First-principles data

r²SCAN predicts that phosphorus occupying the germanium site at the interface of GaAs grown on (110)-oriented germanium (at a coverage of 1.46 × 10¹⁴ atoms cm⁻²) has an energy with respect to the main interfacial site when replacing Ge in the germanium interior of 0.13 eV, a ΔE vs. main interface site (substitutional, Ge atomic layer 4) of 0.13 eV, an energy change on moving the impurity from the main interface site to a substitutional site in the second atomic layer of Ge of 0.14 eV and a relative energy E_rel on a lattice site in the 1st atomic plane of Ge (main interface site taken as zero) of 0.00 eV. r²SCAN gives TiPt8 on Si(110) an interface energy of -1.49 J m-2. r2SCAN+rVV10 gives tetragonal SrO2(001) covered by orthorhombic MgTe2O5(001) a work of interfacial separation of 0.23 J m-2, a minimum distance across the interface d_min of 2.51 Å and an interface dipole Δ of 0.02 eV. r2SCAN+rVV10 gives cubic LaP(100) covered by tetragonal BPO4(100) a work of interfacial separation of 0.32 J m-2, a minimum distance across the interface d_min of 2.77 Å and an interface dipole Δ of -0.42 eV. r2SCAN+rVV10 gives the NbS2/phosphorene monolayer junction a rigid work of separation of 0.348 J m-2, an equilibrium interlayer distance deq of 3.282 Å, a contact work function of 6.255 eV and a shift of the vacuum level caused by the 2D overlayer of -0.952 eV. r2SCAN+rVV10 predicts that hexagonal MoTe2(0001) covered by tetragonal NbP(101) (remark: this method failed a lab check: work of separation) has a work of interfacial separation of 0.63 J m-2. r2SCAN+rVV10 predicts that orthorhombic Sr2Nb2O7(010) covered by tetragonal Hf3Si2(110) (remark: this method failed a lab check: work of separation) has a work of interfacial separation of 2.49 J m-2. r2SCAN with HSE06 band edges gives a Mo2B contact to InAlP2(001) (remark: this method failed its lab check) an n-type Schottky barrier of 0.95 eV and a p-type Schottky barrier of 1.28 eV. HSE06 gives As_Si substitutional impurity at the interface between TiN(111) and 4H-SiC(0001) (at a coverage of 3.05 × 10¹⁴ atoms cm⁻²) (remark: a lone dopant may differ; an idealized interface; the same calculation in r2SCAN failed its lab check on Si and Ge) an E(X_Si, interior of 4H-SiC) − E(X, main interface site) of 0.74 eV, an E(Si site, 3rd atomic layer of 4H-SiC) − E(main interface site) of 0.10 eV and a relative energy of the substitutional impurity on the Si site in the 1st atomic layer of 4H-SiC (main interface site = 0) of 0.00 eV. r²SCAN predicts that a TiAl2 contact to 4H-SiC(000-1) has an interface energy of 1.57 J m-2. r2SCAN+rVV10 with HSE06 band edges predicts that the Ir(111)/corundum-type Al2O3(11−20) interface has an n-type Schottky barrier of 3.85 eV. r2SCAN+rVV10 with HSE06 band edges predicts that hexagonal MoSe2(0001)/orthorhombic BaPdS2(010) has a valence band offset of MoSe2 with respect to BaPdS2 of -0.38 eV and a conduction band offset of MoSe2 with respect to BaPdS2 of -0.19 eV.